Relaxed structures from a DFT study of Mo(PF3)6 adsorbed on Si-terminated tetragonal MoSi2(112) precovered with 1.2 N(CH3)2 per nm²

They can include metastable forms and reference structures, such as a clean host or a free molecule. Learned potentials proposed many of the starting structures, and made any amorphous part.

A slab (C4F18H12Mo33N2P6Si80), relaxed in rev-vdW-DF2 with the first 64 atoms held:
155
Lattice="12.8556 0 0 -0.0108 12.8556 0 0 0 30" pbc="T T F"
Si 0.033 0.033 6
Si 6.461 0.033 6
Si 3.244 3.247 6
Si 9.672 3.247 6
Si 0.028 6.461 6
Si 6.456 6.461 6
Si 3.239 9.675 6
Si 9.667 9.675 6
Si 4.03 0.817 6.673
Si 10.458 0.817 6.673
Si 0.814 4.031 6.673
Si 7.242 4.031 6.673
Si 4.025 7.245 6.673
Si 10.453 7.245 6.673
Si 0.808 10.459 6.673
Si 7.236 10.459 6.673
Mo 1.63 1.631 7.321
Mo 8.058 1.631 7.321
Mo 4.841 4.845 7.321
Mo 11.269 4.845 7.321
Mo 1.624 8.059 7.321
Mo 8.052 8.059 7.321
Mo 4.836 11.273 7.321
Mo 11.263 11.273 7.321
Si 5.657 2.445 7.968
Si 12.085 2.445 7.968
Si 2.44 5.659 7.968
Si 8.868 5.659 7.968
Si 5.652 8.873 7.968
Si 12.079 8.873 7.968
Si 2.435 12.087 7.968
Si 8.863 12.087 7.968
Si 0.015 0.015 8.641
Si 6.443 0.015 8.641
Si 3.226 3.229 8.641
Si 9.654 3.229 8.641
Si 0.01 6.443 8.641
Si 6.438 6.443 8.641
Si 3.221 9.657 8.641
Si 9.649 9.657 8.641
Mo 4.042 0.829 9.289
Mo 10.47 0.829 9.289
Mo 0.826 4.043 9.289
Mo 7.253 4.043 9.289
Mo 4.037 7.257 9.289
Mo 10.465 7.257 9.289
Mo 0.82 10.471 9.289
Mo 7.248 10.471 9.289
Si 1.642 1.643 9.937
Si 8.069 1.643 9.937
Si 4.853 4.857 9.937
Si 11.281 4.857 9.937
Si 1.636 8.071 9.937
Si 8.064 8.071 9.937
Si 4.847 11.285 9.937
Si 11.275 11.285 9.937
Si 5.639 2.427 10.609
Si 12.066 2.427 10.609
Si 2.422 5.641 10.609
Si 8.85 5.641 10.609
Si 5.633 8.855 10.609
Si 12.061 8.855 10.609
Si 2.417 12.069 10.609
Si 8.845 12.069 10.609
Mo 6.448 6.446 11.247
Mo 9.654 9.668 11.25
Mo 0.022 0.023 11.259
Mo 6.449 0.021 11.258
Mo 3.233 3.233 11.257
Mo 9.662 3.234 11.253
Mo 0.02 6.444 11.251
Mo 3.227 9.668 11.251
Si 4.017 0.822 11.841
Si 10.444 0.82 11.844
Si 0.803 4.034 11.847
Si 4.017 7.237 11.842
Si 10.443 7.237 11.842
Si 7.233 4.033 11.852
Si 0.806 10.45 11.854
Si 7.236 10.45 11.857
Si 1.643 1.626 12.729
Si 8.071 1.629 12.735
Si 4.851 4.845 12.747
Si 11.277 4.845 12.744
Si 4.855 11.253 12.732
Si 11.286 11.258 12.743
Si 1.631 8.064 12.766
Si 8.057 8.063 12.764
Mo 5.616 2.404 13.165
Mo 12.043 2.404 13.173
Mo 2.401 5.62 13.173
Mo 8.828 5.62 13.169
Mo 5.62 8.839 13.159
Mo 12.048 8.837 13.155
Mo 2.388 12.037 13.177
Mo 8.819 12.038 13.177
Si 9.692 3.21 13.848
Si 0.037 6.434 13.849
Si 6.463 6.432 13.84
Si 3.248 9.656 13.838
Si 9.678 9.652 13.833
Si 6.495 12.851 13.849
Si 0.075 0.002 13.855
Si 3.271 3.207 13.858
Si 4.139 0.567 14.289
Si 10.557 0.578 14.303
Si 0.886 3.847 14.32
Si 7.304 3.855 14.333
Si 10.474 7.143 14.309
Si 4.04 7.155 14.307
Si 0.824 10.287 14.499
Si 7.269 10.273 14.509
N 0.823 10.335 16.229
N 7.296 10.296 16.24
H 12.017 9.053 16.387
H 5.533 9.156 16.407
H 9.04 11.472 16.392
H 2.478 11.632 16.371
F 6.953 1.157 16.865
C 12.688 9.637 17.032
C 8.356 10.898 17.033
C 1.746 11.131 17.02
F 4.864 4.833 17.062
F 6.914 6.058 17.137
C 6.293 9.622 17.05
F 4.745 1.943 17.339
F 9.515 2.348 17.334
F 9.458 4.732 17.302
H 8.939 10.122 17.566
H 12.076 10.354 17.614
H 1.207 11.909 17.593
H 6.753 8.833 17.675
H 0.319 8.948 17.747
H 5.789 10.34 17.726
H 2.292 10.494 17.741
H 7.937 11.584 17.791
P 6.128 1.744 18.071
P 6.015 5.172 18.082
P 9.082 3.545 18.264
F 5.786 0.362 18.767
F 5.285 6.362 18.828
F 10.385 3.588 19.163
Mo 7.009 3.481 19.427
F 8.755 0.62 20.049
F 8.475 6.493 20.053
F 3.934 4.469 20.636
F 4.123 2.1 20.666
P 7.966 1.79 20.769
P 5.06 3.37 20.755
P 7.819 5.245 20.772
F 7.032 0.884 21.665
F 6.812 6.044 21.69
F 8.945 5.009 21.848
F 9.047 2.127 21.863
F 5.221 3.401 22.326

A slab (C4F18H12Mo33N2P6Si80), relaxed in rev-vdW-DF2 with the first 64 atoms held:
155
Lattice="12.8556 0 0 -0.0108 12.8556 0 0 0 30" pbc="T T F"
Si 0.033 0.033 6
Si 6.461 0.033 6
Si 3.244 3.247 6
Si 9.672 3.247 6
Si 0.028 6.461 6
Si 6.456 6.461 6
Si 3.239 9.675 6
Si 9.667 9.675 6
Si 4.03 0.817 6.673
Si 10.458 0.817 6.673
Si 0.814 4.031 6.673
Si 7.242 4.031 6.673
Si 4.025 7.245 6.673
Si 10.453 7.245 6.673
Si 0.808 10.459 6.673
Si 7.236 10.459 6.673
Mo 1.63 1.631 7.321
Mo 8.058 1.631 7.321
Mo 4.841 4.845 7.321
Mo 11.269 4.845 7.321
Mo 1.624 8.059 7.321
Mo 8.052 8.059 7.321
Mo 4.836 11.273 7.321
Mo 11.263 11.273 7.321
Si 5.657 2.445 7.968
Si 12.085 2.445 7.968
Si 2.44 5.659 7.968
Si 8.868 5.659 7.968
Si 5.652 8.873 7.968
Si 12.079 8.873 7.968
Si 2.435 12.087 7.968
Si 8.863 12.087 7.968
Si 0.015 0.015 8.641
Si 6.443 0.015 8.641
Si 3.226 3.229 8.641
Si 9.654 3.229 8.641
Si 0.01 6.443 8.641
Si 6.438 6.443 8.641
Si 3.221 9.657 8.641
Si 9.649 9.657 8.641
Mo 4.042 0.829 9.289
Mo 10.47 0.829 9.289
Mo 0.826 4.043 9.289
Mo 7.253 4.043 9.289
Mo 4.037 7.257 9.289
Mo 10.465 7.257 9.289
Mo 0.82 10.471 9.289
Mo 7.248 10.471 9.289
Si 1.642 1.643 9.937
Si 8.069 1.643 9.937
Si 4.853 4.857 9.937
Si 11.281 4.857 9.937
Si 1.636 8.071 9.937
Si 8.064 8.071 9.937
Si 4.847 11.285 9.937
Si 11.275 11.285 9.937
Si 5.639 2.427 10.609
Si 12.066 2.427 10.609
Si 2.422 5.641 10.609
Si 8.85 5.641 10.609
Si 5.633 8.855 10.609
Si 12.061 8.855 10.609
Si 2.417 12.069 10.609
Si 8.845 12.069 10.609
Mo 0.022 0.021 11.249
Mo 6.453 0.018 11.255
Mo 3.232 3.233 11.25
Mo 9.662 3.236 11.255
Mo 6.447 6.449 11.254
Mo 0.011 6.455 11.253
Mo 3.229 9.664 11.257
Mo 9.655 9.665 11.259
Si 4.027 0.81 11.844
Si 10.448 0.815 11.84
Si 0.809 4.025 11.836
Si 10.454 7.234 11.847
Si 0.796 10.46 11.845
Si 7.236 10.451 11.847
Si 7.233 4.026 11.854
Si 4.016 7.244 11.862
Si 1.628 1.636 12.73
Si 11.268 4.851 12.746
Si 8.052 8.068 12.729
Si 4.832 11.283 12.718
Si 11.272 11.266 12.745
Si 8.063 1.637 12.763
Si 4.859 4.841 12.769
Si 1.648 8.045 12.761
Mo 5.623 2.408 13.158
Mo 12.047 2.406 13.167
Mo 2.412 5.62 13.156
Mo 8.824 5.615 13.173
Mo 5.615 8.834 13.165
Mo 12.038 8.831 13.175
Mo 2.397 12.049 13.17
Mo 8.819 12.046 13.175
Si 9.661 3.222 13.841
Si 3.238 3.26 13.85
Si 6.474 6.435 13.83
Si 0.029 12.846 13.839
Si 6.434 0.051 13.856
Si 0.013 6.463 13.852
Si 3.287 9.637 13.857
Si 9.636 9.685 13.858
Si 10.485 0.692 14.309
Si 3.923 0.839 14.31
Si 0.743 4.027 14.29
Si 10.293 7.274 14.317
Si 0.912 10.247 14.312
Si 7.065 10.498 14.318
Si 7.242 3.881 14.498
Si 4.122 6.989 14.496
N 7.19 3.985 16.225
N 4.087 7.115 16.228
H 5.453 2.806 16.374
H 8.926 5.168 16.404
H 2.164 6.276 16.374
H 6.005 7.974 16.413
F 0.9 0.875 16.827
C 6.078 3.458 17
C 8.069 4.838 17.007
C 2.858 6.883 16.97
C 5.074 7.864 16.987
F 11.165 3.476 17.111
H 2.353 7.837 17.227
H 4.71 8.881 17.239
F 2.586 3.545 17.282
H 5.445 4.28 17.387
F 0.014 5.117 17.431
H 7.536 5.742 17.368
F 11.537 0.471 17.61
H 6.447 2.872 17.862
H 8.445 4.292 17.89
H 3.073 6.351 17.915
H 5.303 7.34 17.933
P 0.114 0.788 18.193
P 12.079 4.035 18.266
F 3.458 1.742 18.559
F 0.509 12.171 18.579
P 2.481 2.97 18.746
F 11.021 5.018 18.913
F 3.511 3.951 19.439
Mo 0.368 2.572 19.731
F 9.805 2.264 19.902
F 1.136 5.807 20.457
P 11.147 1.969 20.683
F 10.887 0.437 20.973
P 0.672 4.453 21.13
F 1.418 12.524 21.287
P 1.417 1.241 21.382
F 2.952 1.451 21.691
F 12.326 5.034 21.967
F 10.706 2.528 22.089
F 1.748 4.418 22.286
F 0.886 1.359 22.866

A slab (C4F18H12Mo33N2P6Si80), relaxed in rev-vdW-DF2 with the first 64 atoms held:
155
Lattice="12.8556 0 0 -0.0108 12.8556 0 0 0 30" pbc="T T F"
Si 0.033 0.033 6
Si 6.461 0.033 6
Si 3.244 3.247 6
Si 9.672 3.247 6
Si 0.028 6.461 6
Si 6.456 6.461 6
Si 3.239 9.675 6
Si 9.667 9.675 6
Si 4.03 0.817 6.673
Si 10.458 0.817 6.673
Si 0.814 4.031 6.673
Si 7.242 4.031 6.673
Si 4.025 7.245 6.673
Si 10.453 7.245 6.673
Si 0.808 10.459 6.673
Si 7.236 10.459 6.673
Mo 1.63 1.631 7.321
Mo 8.058 1.631 7.321
Mo 4.841 4.845 7.321
Mo 11.269 4.845 7.321
Mo 1.624 8.059 7.321
Mo 8.052 8.059 7.321
Mo 4.836 11.273 7.321
Mo 11.263 11.273 7.321
Si 5.657 2.445 7.968
Si 12.085 2.445 7.968
Si 2.44 5.659 7.968
Si 8.868 5.659 7.968
Si 5.652 8.873 7.968
Si 12.079 8.873 7.968
Si 2.435 12.087 7.968
Si 8.863 12.087 7.968
Si 0.015 0.015 8.641
Si 6.443 0.015 8.641
Si 3.226 3.229 8.641
Si 9.654 3.229 8.641
Si 0.01 6.443 8.641
Si 6.438 6.443 8.641
Si 3.221 9.657 8.641
Si 9.649 9.657 8.641
Mo 4.042 0.829 9.289
Mo 10.47 0.829 9.289
Mo 0.826 4.043 9.289
Mo 7.253 4.043 9.289
Mo 4.037 7.257 9.289
Mo 10.465 7.257 9.289
Mo 0.82 10.471 9.289
Mo 7.248 10.471 9.289
Si 1.642 1.643 9.937
Si 8.069 1.643 9.937
Si 4.853 4.857 9.937
Si 11.281 4.857 9.937
Si 1.636 8.071 9.937
Si 8.064 8.071 9.937
Si 4.847 11.285 9.937
Si 11.275 11.285 9.937
Si 5.639 2.427 10.609
Si 12.066 2.427 10.609
Si 2.422 5.641 10.609
Si 8.85 5.641 10.609
Si 5.633 8.855 10.609
Si 12.061 8.855 10.609
Si 2.417 12.069 10.609
Si 8.845 12.069 10.609
Mo 9.656 3.24 11.245
Mo 0.027 0.02 11.251
Mo 6.447 0.021 11.256
Mo 3.232 3.236 11.26
Mo 0.02 6.447 11.252
Mo 6.443 6.451 11.25
Mo 3.229 9.664 11.258
Mo 9.65 9.667 11.251
Si 4.034 0.804 11.844
Si 10.449 0.809 11.842
Si 4.027 7.23 11.845
Si 10.445 7.235 11.839
Si 7.238 10.449 11.847
Si 0.809 4.028 11.858
Si 7.24 4.026 11.851
Si 0.8 10.456 11.854
Si 8.059 1.64 12.745
Si 1.612 1.654 12.739
Si 4.843 4.857 12.742
Si 1.614 8.079 12.746
Si 8.049 8.066 12.745
Si 4.829 11.285 12.73
Si 11.269 4.849 12.757
Si 11.271 11.278 12.766
Mo 5.618 2.405 13.164
Mo 12.047 2.414 13.156
Mo 2.393 5.616 13.177
Mo 8.829 5.619 13.169
Mo 5.611 8.832 13.171
Mo 12.045 8.84 13.156
Mo 2.386 12.041 13.178
Mo 8.825 12.048 13.172
Si 0.019 0.038 13.837
Si 9.648 3.245 13.837
Si 0.003 6.47 13.835
Si 6.419 6.469 13.845
Si 9.638 9.685 13.848
Si 6.421 0.059 13.854
Si 3.211 3.296 13.859
Si 3.21 9.71 13.852
Si 10.389 0.812 14.308
Si 3.786 0.927 14.296
Si 7.118 4.053 14.335
Si 3.811 7.326 14.308
Si 10.349 7.272 14.301
Si 7.054 10.529 14.321
Si 0.604 4.078 14.505
Si 0.658 10.455 14.499
N 0.65 4.053 16.236
N 0.696 10.456 16.229
H 12.476 2.22 16.369
H 1.731 5.856 16.421
H 12.214 8.839 16.387
H 2.042 12.071 16.372
F 7.81 1.593 16.925
F 4.82 4.634 16.862
C 0.176 2.917 17.012
C 1.333 5.046 17.049
C 12.814 9.495 17.033
C 1.512 11.36 17.022
F 9.672 3.793 17.066
F 5.451 1.8 17.255
F 6.193 6.544 17.274
F 9.033 6.065 17.436
H 1.023 2.37 17.471
H 2.179 4.591 17.598
H 0.649 8.864 17.625
H 2.266 10.801 17.608
H 12.135 10.01 17.738
H 0.885 11.932 17.732
H 12.364 3.252 17.826
H 0.64 5.482 17.794
P 5.646 5.279 18.038
P 6.794 2.009 18.053
P 9.032 4.686 18.195
F 6.782 0.63 18.832
F 4.432 5.99 18.765
F 10.357 4.915 19.034
Mo 7.099 3.96 19.377
F 3.85 3 19.753
F 9.663 1.801 19.996
P 5.177 3.289 20.57
P 8.572 2.691 20.72
F 8.675 6.653 20.827
F 6.321 6.974 20.84
P 7.357 5.783 20.856
F 5.176 1.972 21.435
F 4.544 4.253 21.649
F 8.036 1.596 21.718
F 9.543 3.432 21.721
F 7.326 5.5 22.409

A slab (C4F18H12Mo33N2P6Si80), relaxed in rev-vdW-DF2 with the first 64 atoms held:
155
Lattice="12.8556 0 0 -0.0108 12.8556 0 0 0 30" pbc="T T F"
Si 0.033 0.033 6
Si 6.461 0.033 6
Si 3.244 3.247 6
Si 9.672 3.247 6
Si 0.028 6.461 6
Si 6.456 6.461 6
Si 3.239 9.675 6
Si 9.667 9.675 6
Si 4.03 0.817 6.673
Si 10.458 0.817 6.673
Si 0.814 4.031 6.673
Si 7.242 4.031 6.673
Si 4.025 7.245 6.673
Si 10.453 7.245 6.673
Si 0.808 10.459 6.673
Si 7.236 10.459 6.673
Mo 1.63 1.631 7.321
Mo 8.058 1.631 7.321
Mo 4.841 4.845 7.321
Mo 11.269 4.845 7.321
Mo 1.624 8.059 7.321
Mo 8.052 8.059 7.321
Mo 4.836 11.273 7.321
Mo 11.263 11.273 7.321
Si 5.657 2.445 7.968
Si 12.085 2.445 7.968
Si 2.44 5.659 7.968
Si 8.868 5.659 7.968
Si 5.652 8.873 7.968
Si 12.079 8.873 7.968
Si 2.435 12.087 7.968
Si 8.863 12.087 7.968
Si 0.015 0.015 8.641
Si 6.443 0.015 8.641
Si 3.226 3.229 8.641
Si 9.654 3.229 8.641
Si 0.01 6.443 8.641
Si 6.438 6.443 8.641
Si 3.221 9.657 8.641
Si 9.649 9.657 8.641
Mo 4.042 0.829 9.289
Mo 10.47 0.829 9.289
Mo 0.826 4.043 9.289
Mo 7.253 4.043 9.289
Mo 4.037 7.257 9.289
Mo 10.465 7.257 9.289
Mo 0.82 10.471 9.289
Mo 7.248 10.471 9.289
Si 1.642 1.643 9.937
Si 8.069 1.643 9.937
Si 4.853 4.857 9.937
Si 11.281 4.857 9.937
Si 1.636 8.071 9.937
Si 8.064 8.071 9.937
Si 4.847 11.285 9.937
Si 11.275 11.285 9.937
Si 5.639 2.427 10.609
Si 12.066 2.427 10.609
Si 2.422 5.641 10.609
Si 8.85 5.641 10.609
Si 5.633 8.855 10.609
Si 12.061 8.855 10.609
Si 2.417 12.069 10.609
Si 8.845 12.069 10.609
Mo 0.022 0.021 11.256
Mo 6.455 0.018 11.25
Mo 3.232 3.232 11.251
Mo 9.662 3.237 11.258
Mo 0.012 6.453 11.256
Mo 6.447 6.452 11.252
Mo 3.228 9.663 11.257
Mo 9.658 9.664 11.258
Si 4.025 0.813 11.845
Si 10.442 0.821 11.836
Si 0.808 4.027 11.842
Si 10.446 7.244 11.845
Si 0.799 10.462 11.845
Si 7.221 10.464 11.834
Si 7.232 4.024 11.857
Si 4.021 7.236 11.856
Si 1.639 1.629 12.725
Si 11.275 4.835 12.73
Si 1.651 8.044 12.743
Si 8.064 8.05 12.72
Si 4.848 11.275 12.734
Si 11.278 11.265 12.734
Si 8.063 1.637 12.781
Si 4.863 4.848 12.79
Mo 5.626 2.408 13.157
Mo 12.045 2.408 13.173
Mo 2.411 5.618 13.156
Mo 8.825 5.621 13.169
Mo 5.608 8.828 13.168
Mo 12.04 8.829 13.177
Mo 2.398 12.049 13.173
Mo 8.82 12.041 13.17
Si 6.474 0.006 13.848
Si 3.271 3.224 13.848
Si 6.472 6.442 13.834
Si 9.662 3.221 13.852
Si 0.059 6.428 13.854
Si 3.29 9.64 13.854
Si 9.694 9.638 13.854
Si 0.053 12.849 13.857
Si 10.539 0.626 14.29
Si 4.069 0.703 14.312
Si 0.864 3.896 14.303
Si 10.507 7.059 14.313
Si 0.931 10.219 14.31
Si 7.304 10.255 14.281
Si 7.24 3.893 14.499
Si 4.079 7.03 14.499
N 7.165 4.054 16.226
N 4.035 7.101 16.23
H 5.443 2.854 16.412
H 8.903 5.235 16.396
H 2.35 5.848 16.378
H 5.694 8.388 16.387
F 8.05 0.975 16.871
C 6.001 3.612 16.979
C 7.992 4.999 16.961
C 2.974 6.491 17.014
C 4.911 7.948 17.02
F 5.762 11.268 17.011
H 7.453 5.952 17.147
H 5.317 4.457 17.195
F 9.982 10.52 17.227
F 7.986 9.232 17.43
H 2.325 7.262 17.474
H 4.343 8.774 17.491
F 10.245 0.554 17.708
H 3.396 5.876 17.831
H 5.394 7.367 17.828
H 6.311 3.174 17.945
H 8.281 4.573 17.937
F 5.234 0.429 18.148
P 8.766 0.685 18.243
P 8.899 10.167 18.316
P 5.871 11.877 18.46
F 8.868 2.172 18.758
F 9.706 9.024 19.051
F 4.59 11.19 19.078
Mo 7.909 11.844 19.669
F 6.346 8.876 20.269
F 11.254 11.407 20.349
F 7.011 2.081 20.924
P 9.911 12.022 20.908
P 7.093 10.066 20.994
P 6.929 0.525 21.168
F 10.469 0.618 21.217
F 5.374 0.438 21.43
F 8.095 9.195 21.844
F 6.022 10.326 22.125
F 10.003 11.448 22.374
F 7.396 0.52 22.677
